| Crystal | Symmetry | Case | Functional | Remark | Result |
|---|---|---|---|---|---|
| Mn3Ge | P63/mmc | (10-11) surface, 12.0 Å film | HISS | - | density of states N(E) averaged over approximately EF ± 0.2 eV 0.378 states/eV per atom; spin polarization near the Fermi level -22.68 %; maximum site-projected spin moment 3.973 μB |
| Hf₃MoRu₂ | - | (110) film, ≈11 Å thick, Ru → Co substitution at the outermost Ru sites | HSE | - | density of states N(E) averaged over approximately EF ± 0.2 eV 0.656 states/eV per atom |
| MoIr2Al | P4/mmm | (110) surface, 6.0 Å film | r²SCAN | - | density of states N(E) averaged over approximately EF ± 0.2 eV 0.868 states/eV per atom |
| ZrRuNiIn | F-43m | - | r²SCAN | - | density of states N(E) averaged over approximately EF ± 0.2 eV 0.728 states/eV per atom; mean carrier speed at the Fermi energy 3.689 10⁵ m/s |
| Y₃CuAl₅ | #189 | (101̄0) facet, 6.0 Å thick layer | HSE | - | density of states N(E) averaged over approximately EF ± 0.2 eV 0.630 states/eV per atom |
| Au₃Ag₂Zn₂ | #12 | (001) facet, 12.6 Å thick layer | r2SCAN+D3(BJ)-ATM+SOC | doubtful | density of states N(E) averaged over approximately EF ± 0.2 eV 0.292 states/eV per atom |
| V₆Mo₂Mn | #12 | - | GGA-PBEsol | - | density of states N(E) averaged over approximately EF ± 0.2 eV 0.963 states/eV per atom |
| Mg₄AuZn₃ | #166 | (101̄0) facet, 5.3 Å thick layer | DFT-LDA | - | density of states N(E) averaged over approximately EF ± 0.2 eV 0.402 states/eV per atom |
| Si3C2Ge | Cm | (010) surface, 4.7 Å film | r²SCAN | - | density of states N(E) averaged over approximately EF ± 0.2 eV 0.317 states/eV per atom |
| LaRhNiAl₂ | #129 | (100) facet, 8.5 Å thick layer | r2SCAN+rVV10 | - | density of states N(E) averaged over approximately EF ± 0.2 eV 0.742 states/eV per atom |
| NbWMo2C2 | P21 | (001) surface, 6.1 Å film | HSE | - | density of states N(E) averaged over approximately EF ± 0.2 eV 0.516 states/eV per atom |
| Ta₂CoAl₃ | #194 | (101̄0) facet, 13.2 Å thick layer | r²SCAN | - | density of states N(E) averaged over approximately EF ± 0.2 eV 0.597 states/eV per atom |
| Y₄AgIn | #123 | (110) facet, 7.5 Å thick layer | HISS | - | density of states N(E) averaged over approximately EF ± 0.2 eV 0.743 states/eV per atom |
| W₃GeSi₅ | #107 | (110) facet, 6.8 Å thick layer | N12 | - | density of states N(E) averaged over approximately EF ± 0.2 eV 0.672 states/eV per atom |
| Zr₂GaC | #166 | (112̄0) facet, 8.2 Å thick layer | r²SCAN | - | density of states N(E) averaged over approximately EF ± 0.2 eV 0.595 states/eV per atom |
| Mg₅PdCu₄ | #123 | - | r2SCAN+SOC | - | density of states N(E) averaged over approximately EF ± 0.2 eV 0.327 states/eV per atom |
| AlB2-type MgB₂ | #191 | (101̄1) facet, 10.6 Å thick layer | optB86b-vdW | - | density of states N(E) averaged over approximately EF ± 0.2 eV 0.264 states/eV per atom |
| Ba₂MgAu₆Al | #166 | (101̄0) facet, 7.9 Å thick layer | r²SCAN | - | density of states N(E) averaged over approximately EF ± 0.2 eV 0.344 states/eV per atom |
| Mg3RhCu2 | P4/mmm | (110) surface, 11.1 Å film | r²SCAN | doubtful | density of states N(E) averaged over approximately EF ± 0.2 eV 0.465 states/eV per atom |
| VGeSb | P4/nmm | (100) surface, 7.2 Å film | GGA-PBEsol | - | density of states N(E) averaged over approximately EF ± 0.2 eV 0.659 states/eV per atom; spin polarization near the Fermi level -6.82 %; maximum site-projected spin moment 1.484 μB |
| Hf5Mn4Fe | P4/mmm | (101) surface, 12.2 Å film | GGA-PBEsol | - | density of states N(E) averaged over approximately EF ± 0.2 eV 1.016 states/eV per atom; spin polarization near the Fermi level -35.68 %; maximum site-projected spin moment 3.646 μB |
| Co₅Pt₂ | #12 | (001) facet, 11.4 Å thick layer | GGA-PBEsol | - | density of states N(E) averaged over approximately EF ± 0.2 eV 1.106 states/eV per atom; spin polarization near the Fermi level -72.00 %; maximum site-projected spin moment 2.023 μB |
| Ca₅Au₄Ge | #123 | (110) facet, 7.5 Å thick layer | optB88-vdW | - | density of states N(E) averaged over approximately EF ± 0.2 eV 0.514 states/eV per atom |
| NiAgCu₂Al₆ | #156 | (112̄0) facet, 6.2 Å thick layer | GGA-PBEsol | doubtful | density of states N(E) averaged over approximately EF ± 0.2 eV 0.371 states/eV per atom |
| ScAgGa | #189 | (101̄0) facet, 6.4 Å thick layer | r²SCAN | - | density of states N(E) averaged over approximately EF ± 0.2 eV 0.866 states/eV per atom |
| TaNb₂C₃ | #129 | (100) facet, 4.7 Å thick layer | GGA-PBEsol | - | density of states N(E) averaged over approximately EF ± 0.2 eV 0.637 states/eV per atom |
| MgScIr2Ga2 | - | (11-20) film, about 9 Å thick, with In for the outermost Ga | HSE | doubtful | density of states N(E) averaged over approximately EF ± 0.2 eV 0.262 states/eV per atom |
| CaLaCuGa | - | (110) film, ≈10 Å thick, Ca → Mg substitution at the outermost Ca sites | r²SCAN | - | density of states N(E) averaged over approximately EF ± 0.2 eV 0.536 states/eV per atom |
| ScSbSe | P4/nmm | (110) surface, 5.4 Å film | HSE | doubtful | density of states N(E) averaged over approximately EF ± 0.2 eV 0.407 states/eV per atom |
| IrCo | #187 | - | DFT-LDA | - | density of states N(E) averaged over approximately EF ± 0.2 eV 1.532 states/eV per atom; mean carrier speed at the Fermi energy 3.002 10⁵ m/s; spin polarization near the Fermi level 16.26 %; maximum site-projected spin moment 1.372 μB |
| MnFeNiGa | F-43m | (110) surface, 8.0 Å film | r²SCAN | - | density of states N(E) averaged over approximately EF ± 0.2 eV 0.575 states/eV per atom; spin polarization near the Fermi level -9.75 %; maximum site-projected spin moment 3.737 μB |
| SiTe | #166 | sheet, 3-layer | rVV10 | - | density of states N(E) averaged over approximately EF ± 0.2 eV 0.127 states/eV per atom |